{"compound": "RbBiO₂", "space_group": "C2/c", "method": "r2SCAN", "formation energy [eV/atom]": -1.47}
{"compound": "Pb2UO5", "space_group": "Pbcn", "method": "HSE06+D3", "formation energy [eV/atom]": -2.13}
{"compound": "Ba₂ThAs₂Se", "space_group": "P-3m1", "method": "r2SCAN+rVV10", "formation energy [eV/atom]": -1.84}
{"compound": "Ce₂HfO₅", "space_group": "C2/c", "method": "r2SCAN", "formation energy [eV/atom]": -3.72}